{"compound": "thermal ALD of CuAl2 on Al/Cu-terminated θ-CuAl2(101) from [Cu(iPr-amd)]2, then Al(C2H5)3", "system": "doses: 10 Pa for 2 s then 100 Pa for 10 s, with 5 s purges, iPr-amd: N,N'-diisopropylacetamidinate", "method": "a mean-field microkinetic model on r2SCAN+rVV10//rev-vdW-DF2 (worse than guessing on published processes)", "remark": "this model missed its lab check; growth from the precursor alone may be false; the precursor already loosens a ligand as it lands; the model has no sink for the precursor's carbon, so any that stays limits growth; saturation is unsure, as dense layers rebuild the surface; no growth of CuAl2, with solid C favoured; that may be false, as this functional puts deposition too far uphill; not yet steady", "net Al growth per cycle at 400 °C [atoms/nm²]": 0.013, "net Cu growth per cycle at 400 °C [atoms/nm²]": 0.021}
{"compound": "thermal ALD process for Al3Ta with Ta(CH3O)5 as the first precursor and Al(CH3)3 as the second reactant on Al-terminated Al3Ta(110)", "system": "doses: 10 Pa for 2 s then 100 Pa for 10 s, with 5 s purges", "method": "a mean-field microkinetic model on r2SCAN+rVV10//rev-vdW-DF2 (worse than guessing on published processes)", "remark": "this model missed its lab check; the model has no sink for the precursor's carbon, so any that stays limits growth; saturation is unsure, as dense layers rebuild the surface; no growth of Al3Ta, with solid TaC favoured; that may be false, as this functional puts deposition too far uphill", "net Al growth per cycle at 200 °C [atoms/nm²]": 0.057, "net Ta growth per cycle at 200 °C [atoms/nm²]": 0.11}
{"compound": "thermal ALD of ZrAl3 on Al-terminated D023-ZrAl3(110) from Zr(N(CH3)2)3Cp, then AlCl3, then H2", "system": "doses: 10 Pa for 2 s then 100 Pa for 10 s then 100 Pa for 10 s, with 5 s purges", "method": "a mean-field microkinetic model on RPBE//rev-vdW-DF2 (worse than guessing on published processes)", "remark": "this model missed its lab check; the model has no sink for the precursor's carbon, so any that stays limits growth; no growth of ZrAl3; that may be false, as this functional puts deposition too far uphill", "net Al growth per cycle at 100 °C [atoms/nm²]": 0.00, "net Zr growth per cycle at 100 °C [atoms/nm²]": 0.00}
{"compound": "CpNi(allyl)/AlH(CH3)2 thermal ALD process for Ni2Al3 on Al-terminated Ni2Al3(10-11)", "system": "doses: 10 Pa for 2 s then 100 Pa for 10 s, with 5 s purges", "method": "a mean-field microkinetic model on rev-vdW-DF2 (worse than guessing on published processes)", "remark": "this model missed its lab check; growth from the precursor alone may be false; the model has no sink for the precursor's carbon, so any that stays limits growth; the cycles deposit an excess of the co-reactant's metal, with solid C favoured; the co-reactant alone keeps depositing its own metal", "net Al growth per cycle at 100 °C [atoms/nm²]": 200, "net Ni growth per cycle at 100 °C [atoms/nm²]": 0.00, "net Al growth per cycle at 200 °C [atoms/nm²]": 580, "net Ni growth per cycle at 200 °C [atoms/nm²]": 0.00, "net Al growth per cycle at 400 °C [atoms/nm²]": 14000, "net Ni growth per cycle at 400 °C [atoms/nm²]": 0.00}
{"compound": "thermal atomic layer deposition of CoAl on the Al/Co-terminated CoAl(110) surface with Co2(CO)8 followed by Al(N(CH3)2)3 and finally H2", "system": "doses: 10 Pa for 2 s then 100 Pa for 10 s then 100 Pa for 10 s, with 5 s purges", "method": "a mean-field microkinetic model on RPBE//rev-vdW-DF2 (worse than guessing on published processes)", "remark": "this model missed its lab check; growth from the precursor alone may be false; the model has no sink for the precursor's carbon, so any that stays limits growth; unlimited, CVD-like growth from an endless supply of gas, off the film's composition", "net Al growth per cycle at 100 °C [atoms/nm²]": 0.00, "net Co growth per cycle at 100 °C [atoms/nm²]": 1600}
{"compound": "thermal ALD of NiAl on Al-terminated NiAl(100) from NiCp(NO), then Al(CH3)3, then H2", "system": "doses: 10 Pa for 2 s then 100 Pa for 10 s then 100 Pa for 10 s, with 5 s purges", "method": "a mean-field microkinetic model on rev-vdW-DF2 (worse than guessing on published processes)", "remark": "this model missed its lab check; growth from the precursor alone may be false; the precursor already loosens a ligand as it lands; the model has no sink for the precursor's carbon, so any that stays limits growth; saturation is unsure, as dense layers rebuild the surface; no growth of NiAl, with solid C favoured; that may be false, as this functional puts deposition too far uphill", "net Al growth per cycle at 100 °C [atoms/nm²]": 0.00, "net Ni growth per cycle at 100 °C [atoms/nm²]": 0.00, "net Al growth per cycle at 200 °C [atoms/nm²]": 0.00, "net Ni growth per cycle at 200 °C [atoms/nm²]": 0.00}
{"compound": "thermal ALD of CuAl on Al/Cu-terminated η2-CuAl(001) (axes b < c < a) from Cu(dmap)2, then Al(CH3)3", "system": "doses: 10 Pa for 2 s then 100 Pa for 10 s, with 5 s purges, dmap: 1-dimethylamino-2-propoxide", "method": "a mean-field microkinetic model on optB88-vdW//rev-vdW-DF2 (worse than guessing on published processes)", "remark": "this model missed its lab check; growth from the precursor alone may be false; the precursor already loosens a ligand as it lands; the model has no sink for the precursor's carbon, so any that stays limits growth; saturation is unsure, as dense layers rebuild the surface; no growth of CuAl; that may be false, as this functional puts deposition too far uphill", "net Al growth per cycle at 100 °C [atoms/nm²]": 0.00, "net Cu growth per cycle at 100 °C [atoms/nm²]": 0.00}
{"compound": "thermal ALD of RuAl on Al/Ru-terminated RuAl(110) from [RuCl2(CO)3]2, then Al(CH3CH(CH2)CH3)3", "system": "doses: 10 Pa for 2 s then 100 Pa for 10 s, with 5 s purges", "method": "a mean-field microkinetic model on rev-vdW-DF2 (worse than guessing on published processes)", "remark": "this model missed its lab check; growth from the precursor alone may be false; the model has no sink for the precursor's carbon, so any that stays limits growth; self-limited growth, off the film's composition, with solid C favoured", "net Al growth per cycle at 100 °C [atoms/nm²]": 0.50, "net Ru growth per cycle at 100 °C [atoms/nm²]": 1.4}